Simulation summary

| crystal | symmetry | measured | functional | result |
|---|---|---|---|---|
| LiV2Os | Fm-3m | - | DFT-r2SCAN | ρ 9.16 g/cc; cohesive energy (E_coh) 4.78 eV/atom; total density of states (TDOS) at E_F 0.722 per eV per atom |
| Ca6NiO8 | Fm-3m | - | DFT-r2SCAN | ρ 3.46 g/cc; cohesive energy (E_coh) 5.41 eV/atom |
| La2ThO4I2 | I4/mmm | - | r²SCAN+D4 | ρ 6.79 g/cc; energy relative to the most stable decomposition products 17 meV atom⁻¹ |
| Ta2NiH2 | I4/mmm | - | DFT-r2SCAN | ρ 13.68 g/cc; energy relative to the most stable decomposition products 86 meV atom⁻¹; cohesive energy (E_coh) 5.20 eV/atom; total density of states (TDOS) at E_F 0.46 per eV per atom |
| RuOsGe3 | Pbcn | - | r²SCAN+rVV10 | ρ 11.16 g/cc; energy relative to the most stable decomposition products -6 meV atom⁻¹; cohesive energy (E_coh) 5.71 eV/atom |
| Li2CaMgCl6 | C2/c | - | DFT-r2SCAN | ρ 2.07 g/cc; energy relative to the most stable decomposition products 27 meV atom⁻¹; cohesive energy (E_coh) 3.75 eV/atom |
| ThAu2Pb | Fm-3m | - | DFT-r2SCAN | ρ 14.52 g/cc; energy relative to the most stable decomposition products 12 meV atom⁻¹; cohesive energy (E_coh) 4.49 eV/atom; total density of states (TDOS) at E_F 0.35 per eV per atom |
| ZnMo3S4 | P1 | - | DFT-r2SCAN | ρ 5.62 g/cc; energy relative to the most stable decomposition products 12 meV atom⁻¹; cohesive energy (E_coh) 4.56 eV/atom |
| Rb2S3 | Cmc21 | density 2.68 g/cm³ | r²SCAN+rVV10 | ρ 3.01 g/cc; energy relative to the most stable decomposition products -43 meV atom⁻¹; cohesive energy (E_coh) 3.15 eV/atom |
| CuAl3P2S2 | Pmn21 | - | DFT-r2SCAN | ρ 2.89 g/cc; energy relative to the most stable decomposition products 49 meV atom⁻¹; cohesive energy (E_coh) 4.23 eV/atom |
| ZrNb3 | Cmcm | - | DFT-r2SCAN | ρ 8.03 g/cc; energy relative to the most stable decomposition products 78 meV atom⁻¹; cohesive energy (E_coh) 6.17 eV/atom; total density of states (TDOS) at E_F 1.35 per eV per atom |
| CaSb2 | P21/m | - | r²SCAN+rVV10 | ρ 5.46 g/cc; energy relative to the most stable decomposition products 1 meV atom⁻¹; cohesive energy (E_coh) 3.32 eV/atom; total density of states (TDOS) at E_F 0.20 per eV per atom |
| RbPb2Ta3O10 | Amm2 | - | DFT-r2SCAN | ρ 8.34 g/cc; energy relative to the most stable decomposition products 24 meV atom⁻¹; cohesive energy (E_coh) 6.27 eV/atom |
| CaSnS2 | R-3m | - | DFT-r2SCAN | ρ 3.81 g/cc; energy relative to the most stable decomposition products 94 meV atom⁻¹; cohesive energy (E_coh) 4.19 eV/atom |
| LiMg2InTe3 | P3m1 | - | r²SCAN+rVV10 | ρ 4.20 g/cc; cohesive energy (E_coh) 3.03 eV/atom |
| Na2SO4 | C2 | Na2SO4 (Fddd): cohesive energy 2877.2 kJ/mol, or 4.26 eV per atom (298 K); Na2SO4 (thenardite, Fddd): density 2.7 g/cm³ (specific gravity) | DFT-r2SCAN | ρ 2.48 g/cc; cohesive energy (E_coh) 4.25 eV/atom |